DFT results

crystal & system & method & remark & result \\
\hline
F in place of one Ru atom 3.9 Å below the stepped Ru(10-15) surface & - & RPBE on rescaled rev-vdW-DF2 geometries & the same calculation in rev-vdW-DF2 missed its lab check on pure metals & substitution energy (F taken from gaseous HF minus ½ H2, Ru returned to solid Ru) 4.66 eV \\
substitutional Ru at the Ir site 0.6 Å below the Si-terminated IrSi(011) surface & b < a < c setting & RPBE on rescaled rev-vdW-DF2 geometries & the same calculation in rev-vdW-DF2 missed its lab check on pure metals & substitution energy (Ru taken from solid Ru, Ir returned to solid Ir) 0.57 eV; segregation energy (from the like site 3.5 Å deep, negative if this site is favored) 0.20 eV \\